DFT results

HSE06 predicts that rhombohedral MoWSi<sub>3</sub>C<sub>5</sub> (space group R3m) has a computed energy gap of 0.00 eV.
r2SCAN+D3(BJ) gives orthorhombic W<sub>3</sub>TaSe<sub>8</sub> (space group Imm2) a volume per atom of 20.9 Å^3/atom.
r2SCAN+D3(BJ) gives monoclinic tantalum ditelluride (space group C2/m) ((100)-plane biaxial strain: +3%, cell clamped out of plane) an electronic density of states near the Fermi level (within about 0.2 eV) of 0.410 states/eV per atom, a strain energy per atom of 14.01 meV per atom and an average in-plane stress (tensile positive) of 2.597 GPa.
HSE06+D3 gives C26H34N4 (space group P-1) (at 2 GPa) a computed minimum direct band gap of 2.245 eV and a hole effective mass (harmonic mean over directions) of 1.265 mₑ.
PBEsol predicts that rhombohedral ordered MnCo<sub>2</sub>Ge<sub>0.75</sub>Si<sub>0.25</sub> (space group R-3m) has an electronic density of states near the Fermi level (within about 0.4 eV) of 0.396 states/eV per atom, a spin polarisation of the electronic states near the Fermi level of 62.86 % and a maximum spin magnetic moment on a single atom of 2.999 μ_B.
r2SCAN+D3(BJ) predicts that C8H8I4 (space group P21/c) (+1% uniaxial strain along [010]) has a largest I–ligand distance in the first coordination shell of 2.113 Å.
r²SCAN predicts that tetragonal PbCd<sub>2</sub>SiP<sub>4</sub> (space group I-42m) (keeping the Cd<sub>2</sub>PbSiAs<sub>4</sub> lattice) has an electronic density of states near the Fermi level (within about 0.2 eV) of 0.212 states/eV per atom.
r²SCAN predicts that hexagonal CuNb<sub>2</sub> (space group P6<sub>3</sub>/mmc) (at 20 gigapascals) has a volume change of -8.878 %.
r2SCAN+rVV10 predicts that TiWMoSe6 (space group P3m1) has a volume per atom of 21.1 Å^3/atom.
r²SCAN predicts that tetragonal TaVGe (space group I4/mmm) (remark: doubtful: the cell is unstable against strain in DFT) has a c<sub>44</sub> of 33.84 GPa and a VRH Poisson's ratio of 0.402.
r²SCAN gives trigonal Tl<sub>2</sub>TaTi<sub>3</sub>C<sub>2</sub> (space group P3m1) (at 4.5 gigapascals) a volume per atom of 14.9 Å^3/atom.
LDA gives monoclinic PbCu<sub>4</sub>SiS<sub>4</sub>Se<sub>2</sub> (space group Cm) ((001) in-plane biaxial strain of -1.2%) an electronic density of states near the Fermi level (within about 0.4 eV) of 0.331 states/eV per atom.